| Compound | Case | Theory | Remark | Maximum Hirshfeld spin on an individual methyl ligand | Hirshfeld-partitioned spin on the diisopropylamido ligand |
|---|---|---|---|---|---|
| gaseous SnMe3(NiPr2)⁻ | doublet, anion of: (diisopropylamido)trimethyltin | ωB97X-D3(BJ) | the ion is at best metastable | 0.23 | 0.29 |